Crystal & Case & Method & Remark & Result \\
\hline
gaseous RuF(NH2) & name: amidofluororuthenium & ωB97M-V//ωB97X-D3(BJ) & - & Ru(5s) character of the attached electron's orbital at the anion's equilibrium geometry 52 %; Ru(4d) character of the attached electron's orbital at the anion's equilibrium geometry 42 %; excess-electron orbital RMS radius (optimised anion) 1.8 Å \\
gaseous RuH(CO) & name: carbonylhydridoruthenium & ωB97M-V//ωB97X-D3(BJ) & a ground state's spin is unsure & Ru(5s) character of the attached electron's orbital at the anion's equilibrium geometry 52 %; Ru(4d) character of the attached electron's orbital at the anion's equilibrium geometry 45 %; excess-electron orbital RMS radius (optimised anion) 1.8 Å \\
gaseous RuHF & name: fluorohydridoruthenium & ωB97M-V//ωB97X-D3(BJ) & - & Ru(5s) character of the attached electron's orbital at the anion's equilibrium geometry 50 %; Ru(4d) character of the attached electron's orbital at the anion's equilibrium geometry 45 %; excess-electron orbital RMS radius (optimised anion) 1.8 Å \\
gaseous Ru(C6H6) & name: (benzene)ruthenium & ωB97M-V//ωB97X-D3(BJ) & - & Ru(5s) character of the attached electron's orbital at the anion's equilibrium geometry 81 %; contribution from outside the free atoms' occupied shells to the extra electron's orbital in the optimised anion 15 %; excess-electron orbital RMS radius (optimised anion) 2.9 Å \\
gaseous Ru(CNMe) & name: (methyl isocyanide)ruthenium & ωB97M-V//ωB97X-D3(BJ) & - & Ru(5s) character of the attached electron's orbital at the anion's equilibrium geometry 74 %; Ru(4d) character of the attached electron's orbital at the anion's equilibrium geometry 23 %; excess-electron orbital RMS radius (optimised anion) 2.3 Å \\
gaseous Ru(OMe)2 & name: dimethoxoruthenium & ωB97M-V//ωB97X-D3(BJ) & - & Ru(5s) character of the attached electron's orbital at the anion's equilibrium geometry 49 %; Ru(4d) character of the attached electron's orbital at the anion's equilibrium geometry 47 %; excess-electron orbital RMS radius (optimised anion) 1.8 Å \\
gaseous Ru(iPrCp) & name: (isopropylcyclopentadienyl)ruthenium & ωB97M-V//ωB97X-D3(BJ) & a ground state's spin is unsure & Ru(5s) character of the attached electron's orbital at the anion's equilibrium geometry 79 %; contribution from outside the free atoms' occupied shells to the extra electron's orbital in the optimised anion 16 %; excess-electron orbital RMS radius (optimised anion) 2.7 Å \\